Calculated properties

At the TASK level, near-interface Ga dangling bond (N3 backbonds) + OH, Si3N4 on polar Al0.25Ga0.75N (cation-polar (0001) Al0.25Ga0.75N/Si3N4 interface #1, site 0.6 Å into Al0.25Ga0.75N) (remark: one site in one model; shallow levels aren't counted; a lower structure may be missing; the passivant also bonds to other atoms; the carrier is trapped on other atoms nearby; its depth differs with its charge) shows an equilibrium charge state with EF = E_VBM of Al0.25Ga0.75N of 2 e and a q (EF at Al0.25Ga0.75N CBM) of 0.00 e.

At the HISS level, an O interstitial defect near the Al2O3–Al0.25Ga0.75N(0001) interface (0.9 Å into the amorphous Al2O3 from interface 1, the Ga face, (0001), of Al0.25Ga0.75N against Al2O3, bonded to 3 Al at charge +1, bonded to 3 Al at charge -2) (remark: one site in one model; shallow levels aren't counted; the defect moves or rebonds away from this site; its depth differs with its charge) shows an equilibrium charge state with EF = E_VBM of Al0.25Ga0.75N of 1 e and a q (EF at Al0.25Ga0.75N CBM) of -2 e.

According to TASK, the H-decorated V_N near the interface between SiO2 and the polar Al0.25Ga0.75N surfaces (cation-polar (0001) Al0.25Ga0.75N/SiO2 interface #1, site 1.3 Å into Al0.25Ga0.75N) (remark: one site in one model; shallow levels aren't counted; the passivant doesn't stay bonded at the defect; includes a wider rearrangement of the stack; the defect moves or rebonds away from this site; its depth differs with its charge) has an equilibrium charge state with EF = E_VBM of Al0.25Ga0.75N of 4 e.